Calculated properties

When Ru substituting for Si in FeSi2 in P4/mmm (1 in 16) is calculated with r2SCAN meta-GGA (remark: doubtful: the result may have an error that comes from the set-up or the analysis), the average of the 5 shortest interatomic distances from the doping site is 2.493 angstrom.